DFT results

Calculations on the band of the symmetric Si-O stretch of O bonded to two Si (mixed with the skeletal bend at Si bonded to C, Cl and two O; the higher in wavenumber of 2 such; 3 modes per cell) at the reacting site after the step O-H* + O-Si(nPr)Cl2* → (O)2Si(nPr)Cl* + HCl (earlier: Si(nPr)Cl3 binds at O-H and loses Cl as HCl) on amorphous SiO2 surface with 4.1 OH groups per nm² (cell area 1.5 nm²) with rev-vdW-DF2 (remark: such values missed their lab check in r2SCAN+rVV10; one small patch, and a learned potential made the glass; the product may have lower forms; less sure, as it couples to atoms that were held) yield a harmonic wavenumber (intensity-weighted mean) of 777 cm-1. Calculations on the band of the O-H stretch of weakly hydrogen-bonded OH bonded to Ga and In (one mode per cell) at the reacting site before the step O-H* + O-Si(SiCl3)Cl2* → (O)2Si(SiCl3)Cl* + HCl (earlier: Si2Cl6 binds at O-H and loses Cl as HCl; SiCl3 = trichlorosilyl) on amorphous InGaZnO4 surface with 6.9 OH groups per nm² (cell area 1.2 nm²) with r2SCAN+rVV10 (remark: such values missed their lab check in r2SCAN+rVV10; one small patch, and a learned potential made the glass) yield a harmonic wavenumber of 3711 cm-1 and a harmonic wavenumber with D in place of H of 2701 cm-1. Calculations on the N_i-N_i associate in wurtzite gallium nitride (space group P63mc, no. 186) (charge 0, C1 symmetry, local vibrational mode: the 7th highest of 7 found about its light atoms, mostly of atoms other than the defect's N and N, in a phonon gap) with r2SCAN (remark: its lab check passed, but had no case like this) yield a harmonic wavenumber of 368 cm-1, a harmonic wavenumber (¹⁵N in place of ¹⁴N at both of the defect's N) of 368 cm-1 and a harmonic wavenumber (¹⁵N in place of ¹⁴N at an N 1.36 Å from the defect's N) of 363 cm-1. Calculations on the band of the bend of CH bonded to two C and Pt (mixed with the rock of CH3 bonded to Pt; the 6th highest in wavenumber of 6 such; 3 modes per cell) at the reacting site after the step Pt(MeCp)Me3 → C9H15Pt* + H* (Pt(MeCp)Me3 dissociates at a C-H bond of the ring's methyl) on Ir(111), with a quarter layer of O in fcc hollows (2×2) (cell area 1.0 nm²) with rev-vdW-DF2 (remark: such values missed their lab check in r2SCAN+rVV10; the product may have lower forms) yield a harmonic wavenumber (intensity-weighted mean) of 813 cm-1. With RPBE, we obtain for the Mo_W-H_i associate in 2H-tungsten diselenide (2H polytype, at the measured lattice, charge 0, C2v symmetry, local vibrational mode: the highest of 3) a harmonic wavenumber (72-site cell, one k-point) of 1262 cm-1. With PBEsol, we obtain for the band of the bend of CH bonded to three Si (mixed with the scissor of AsH2 bonded to Si; 3 modes per cell) at the reacting site after the step AsH3(g) → AsH2* + H* (at the two atoms of one dimer (bare Si and bare C)) on Si(001)-2×1 surface without adsorbates (cell area 2.4 nm²) (remark: the product may have lower forms) a harmonic wavenumber (intensity-weighted mean) of 911 cm-1. With PBEsol, we obtain for the band of the antisymmetric C-H stretch of CH3 bonded to C (4 modes per cell) at the reacting site after the step Ru(dmbd)(CO)3 → Ru(dmbd)(CO)2* + CO (dmbd = 2,3-dimethylbutadiene) on hydroxylated alpha-Al2O3 (0001) carrying 15.3 × 10¹⁴ bridging OH/cm² (cell area 1.4 nm²) (remark: such values missed their lab check in r2SCAN+rVV10; the product may have lower forms) a harmonic wavenumber (intensity-weighted mean) of 3050 cm-1. Calculations on the band of the umbrella of CH3 bonded to C (2 modes per cell) at the reacting site after the step ZnEt2 → ZnEt* + Et* on bare Ru(0001) surface (cell area 1.0 nm²) with r2SCAN+rVV10 (remark: such values missed their lab check in r2SCAN+rVV10; the product may have lower forms) yield a harmonic wavenumber (intensity-weighted mean) of 1390 cm-1. With r2SCAN+rVV10, we obtain for the band of the Hf-O stretch of OH bonded to Hf (one mode per cell) at the reacting site before the step O-H* + Si(nPr)Cl3 → O-Si(nPr)Cl2* + HCl on hydroxylated monoclinic HfO2(-111) slab carrying 2.3 bridging and 2.3 terminal OH groups per square nanometer (cell area 1.3 nm²) (remark: such values missed their lab check in r2SCAN+rVV10; less sure, as it couples to atoms that were held) a harmonic wavenumber of 540 cm-1. With PBEsol at r2SCAN's lattice, we obtain for Si on As's site next to Te on As's site in zinc-blende GaAs (space group F-43m) (charge 0, Cs symmetry, local vibrational mode: the 2nd highest of 3) a harmonic wavenumber (64-site cell, one k-point) of 392 cm-1. With HSE06 at r2SCAN's lattice, we obtain for B on C's site next to interstitial F in 4H-SiC (space group P63mc) (4H polytype, charge +1, Cs symmetry, local vibrational mode: the 2nd highest of 2, in a phonon gap) (remark: its lab check passed, but had no case like this) a harmonic wavenumber of 674 cm-1. Calculations on the band of the Hf-O stretch of O bonded to Ge and Hf (mixed with the motion of the slab's own bonds; Ge-O stretch of O bonded to Ge and Hf; 2 modes per cell) at the reacting site after the step O-H* + Hf(NEtMe)4 → O-Hf(NEtMe)3* + HNEtMe on Ge(100)-2×1 saturated with one OH and one H per dimer (OH groups aligned on one side of the row) (cell area 1.3 nm²) with PBEsol (remark: the product may have lower forms) yield a harmonic wavenumber (intensity-weighted mean) of 312 cm-1. With PBEsol, we obtain for the band of the symmetric C-H stretch of CH3 bonded to N (one mode per cell) at the reacting site after the step SiMe3(NMe2) → SiMe3* + NMe2* on bare Al(111) surface (cell area 1.1 nm²) (remark: such values missed their lab check in r2SCAN+rVV10; the product may have lower forms) a harmonic wavenumber of 2843 cm-1. With HSE06 at r2SCAN's lattice, we obtain for a B_Be center in wurtzite beryllium oxide (space group P63mc, no. 186) (charge -3, C1 symmetry, local vibrational mode: the only one, mainly a stretch of O-B) (remark: its lab check passed, but had no case like this) a harmonic wavenumber of 1317 cm-1. With r2SCAN+rVV10, we obtain for the band of the antisymmetric Cu-O stretch of O bonded to three Cu (2 modes per cell) at the reacting site after the step MoO2Cl2 → MoOCl2* + O* on bare Cu(111) surface (cell area 0.9 nm²) (remark: such values missed their lab check in r2SCAN+rVV10; the product may have lower forms) a harmonic wavenumber (intensity-weighted mean) of 440 cm-1. With r2SCAN, we obtain for Cl on S's site next to N on S's site in 2H-MoS2 (space group P63/mmc) (2H polytype, at the measured lattice, charge -1, Cs symmetry, local vibrational mode: the 3rd highest of 4) a harmonic wavenumber of 550 cm-1 and a harmonic wavenumber (¹⁵N in place of ¹⁴N at the defect's N) of 534 cm-1. With r2SCAN+rVV10, we obtain for the band of the symmetric C-H stretch of CH3 bonded to N (one mode per cell) at the reacting site after the step SiMe3(NMe2) → SiMe3* + NMe2* on W(110) covered by half a monolayer of O in 3-fold hollow sites with (2×1) periodicity (cell area 1.1 nm²) (remark: such values missed their lab check in r2SCAN+rVV10; the product may have lower forms) a harmonic wavenumber of 2985 cm-1, an anharmonic wavenumber (Morse estimate) of 2845 cm-1 and a harmonic wavenumber with D in place of H of 2140 cm-1. Calculations on Be on Ga's site next to Te on Sb's site in zinc-blende GaSb (space group F-43m) (charge 0, C3v symmetry, local vibrational mode: the 2nd highest of 2) with r2SCAN yield a harmonic wavenumber of 362 cm-1 and a harmonic wavenumber (64-site cell, one k-point) of 355 cm-1. With r2SCAN, we obtain for B on Ge's site next to P on Si's site in zinc-blende SiGe (space group F-43m) (an ordered alloy, charge 0, C3v symmetry, local vibrational mode: the 2nd highest of 5) a harmonic wavenumber of 518 cm-1, a harmonic wavenumber (64-site cell, one k-point) of 532 cm-1 and a harmonic wavenumber (¹⁰B in place of ¹¹B at the defect's B) of 538 cm-1. Calculations on Si on Y's site next to interstitial O in cubic Y2O3 (space group Ia-3) (charge +1, C1 symmetry, local vibrational mode: the 3rd highest of 5) with HSE06 at r2SCAN's lattice (remark: its lab check passed, but had no case like this) yield a harmonic wavenumber of 881 cm-1. With PBEsol, we obtain for the band of the Zn-C stretch of CH3 bonded to Zn (one mode per cell) at the reacting site after the step Zn(CH3)2(g) + H* → ZnCH3* + CH4(g) (at a surface P atom; with one H on each dimer) on H-terminated In0.5Ga0.5P(001)-(2×2) (cell area 1.3 nm²) (remark: the product may have lower forms) a harmonic wavenumber of 581 cm-1. Calculations on the band of the antisymmetric Mo-N stretch of NH bonded to two Mo and N (mixed with the skeletal bend at NH bonded to two Mo and N; Mo-N stretch of NH2 bonded to Mo and N; one mode per cell) at the reacting site after the step N2H4 → NHNH2* + H* (N2H4 dissociates at a bond to H) on bare Mo(110) surface (cell area 1.1 nm²) with PBEsol (remark: such values missed their lab check in r2SCAN+rVV10; the product may have lower forms) yield a harmonic wavenumber of 390 cm-1. Calculations on the band of the antisymmetric Rh-N stretch of N bonded to two C and two Rh (mixed with the skeletal bend at N bonded to two C and two Rh; one mode per cell) at the reacting site before the step NMe2* + H* → HNMe2 (earlier: HNMe2 dissociates at a bond to H) on bare Rh(111) surface (cell area 1.0 nm²) with PBEsol (remark: such values missed their lab check in r2SCAN+rVV10) yield a harmonic wavenumber of 429 cm-1. With rev-vdW-DF2, we obtain for the band of the antisymmetric C-H stretch of CH2 bonded to C and Si (one mode per cell) at the reacting site after the step N-H* + Si(nPr)(OMe)3 → N-Si(nPr)(OMe)2* + MeOH on β-Si3N4(0001) with NH2 and NH coverages of 6.0 and 6.0 nm⁻² (cell area 1.5 nm²) (remark: such values missed their lab check in r2SCAN+rVV10; the product may have lower forms) a harmonic wavenumber of 2938 cm-1.